Calculated properties

V₄PdZn (P4/mmm, #123)
functional: HSE
density of states within about 0.2 eV of the Fermi level: 0.678 states/eV per atom

potassium hexahydridosilicate (P3̄m1, #164)
functional: r2SCAN+D3(BJ)
hole mass (harmonic mean over directions): 0.942 m_e